formula; case; functional; remark; avg. bond length (cation layer no. 1 from the +P surface) [Å]; avg. bond length (cation layer no. 2 from the +P surface) [Å]; avg. bond length (cation layer no. 3 from the +P surface) [Å]; avg. bond length (cation layer no. 4 from the +P surface) [Å]; avg. bond length (cation layer no. 5 from the +P surface) [Å]; avg. bond length (cation layer no. 6 from the +P surface) [Å]
a free-standing (001) film of 6 cation layers cut from polar orthorhombic (Pca21) ZrO2; polar axis c, at -1.5% biaxial strain, with 1 × (OH⁻ added on the positive face and H⁺ added on the negative face) per 26 Å² cell; r2SCAN+rVV10; not checked against measurements; 2.088; 2.138; 2.136; 2.137; 2.137; 2.102